Simulation summary

Q: What does r²SCAN give for Al₂AuAgO₄ (R3̄m, rhombohedral)?
A: The heat of formation is -2.13 eV/atom.

Q: What does r²SCAN+rVV10 give for PdAc₆I₁₀ (P1̄, triclinic)?
A: The heat of formation is -1.50 eV/atom.

Task: estimate the r²SCAN result for Ta₄SbS (P4mm, tetragonal).
Answer: heat of formation -0.42 eV/atom

Task: estimate the r²SCAN result for ordered In₀.₅Al₀.₅F₂ (I4/mcm, tetragonal).
Answer: heat of formation -3.17 eV/atom

Q: What does r²SCAN+rVV10 give for Ca₂KCs₂F₇ (I4/mmm, tetragonal)?
A: The heat of formation is -3.62 eV/atom.

Task: estimate the r²SCAN result for Ca2TiO4 (Fd-3m).
Answer: heat of formation -3.30 eV/atom

Q: What does r²SCAN+rVV10 give for PdBa₂F₆ (Cmce, orthorhombic)?
A: The heat of formation is -3.30 eV/atom.

Task: estimate the r²SCAN result for MnWTiZr₃Ge₃ (Immm, orthorhombic).
Answer: heat of formation -0.67 eV/atom